[HSE06] Ba₄Sb₂Te in Cc: calculated least direct gap = 1.55 eV, calculated band gap with spin-orbit coupling = 1.36 eV
[HSE06] ordered Bi₂Se₁.₅S₁.₅ in Pmc2₁: calculated least direct gap = 1.70 eV, calculated band gap with spin-orbit coupling = 1.14 eV